monoclinic LiNd6O13B3F2 in C2/c by r²SCAN → Vzz at the Li nucleus -0.199 ×10²¹ V/m², EFG asymmetry (Li) 0.92, magnitude of the Li quadrupole coupling constant 0.192 MHz, highest nuclear quadrupole resonance frequency of lithium 0.109 MHz, Vzz at the F nucleus -1.94 ×10²¹ V/m², EFG asymmetry (F) 0.12
Ir3Ge4 in Pnma, 193Ir Mössbauer spectrum by r²SCAN → average Mössbauer isomer shift (IS) referenced to iridium metal -0.61 mm/s